Calculated properties

Q: What does r²SCAN+rVV10 give for tetragonal Cu5Mg9BeAl5Te20 in I-4, tetragonal?
A: The magnetic moment per atom is 0.00 μB per atom.

Q: What does r²SCAN give for monoclinic Hf5TiC6 in C2/m, monoclinic?
A: The magnetic moment per atom is 0.00 μB per atom.

Q: What does r²SCAN+rVV10 give for orthorhombic SbF3 in Ama2, orthorhombic?
A: The magnetic moment per atom is 0.00 μB per atom.

Q: What does r²SCAN give for monoclinic ZnInAl4As5Te in Pc, monoclinic?
A: The magnetic moment per atom is 0.00 μB per atom.